Simulation summary

We ran PBEsol on an Ir substitutional on Ga (Ir_Ga) in IGZO (R3m, no. 160) (1 of 4 replaced) and found that its substitution energy is 6.09 eV.
We ran HSE06 on a slab model of the (100) surface of YNi2Zn4 (~10 Å thick, indexed on the ordered crystal's axes, outermost Zn replaced by Hg) and found that its computed energy band gap is 0.00 eV.
We ran r2SCAN on a (110)-oriented TaPt2Si3 surface (Pmc2_1, no. 26) (10.0 Å thick) and found that its surface formation energy is 1.92 J m-2.
When NaAgGa2Se4 (I-4, no. 82) is calculated with MACE-MPA-0 (machine-learned potential), the volume is 26.7 Å³/atom.
We ran HSE06 on a sheet of TiMn2S6 and found that its computed largest spacing between adjacent energy levels near the Fermi level is 0.782 eV, its computed HOMO-LUMO energy gap ΔEHL is 0.782 eV and its largest single-site spin moment (m_max) is 3.281 μB.
We ran r2SCAN on a neutral Ti antisite on the Al site (Ti_Al) (site 2 of 3) in TiRh4Al3 (P4/mmm, no. 123) (32-atom host supercell, chemical potentials taken from the elemental phases) and found that its formation energy E_f is 1.04 eV.
We ran PET-MAD-S 1.6 (machine-learned potential) on SnPb2CdS4 (P4/mmm, no. 123) and found that its formation energy per atom is -0.60 eV/atom.
We ran HSE06 on Mg substituting for Ni (site 3 of 3) in Ba6Ni5O15 (R32) (1 in 5) and found that its computed largest spacing between adjacent energy levels near the Fermi level is 2.726 eV, its computed HOMO-LUMO energy gap ΔEHL is 2.726 eV, its M_tot per cell is 0.000 μB and its largest single-site spin moment (m_max) is 0.000 μB.